DFT results

compound; space group; functional; E_form [eV per atom]
Mn2Sb2O7; Fd-3m; DFT (r2SCAN); -1.68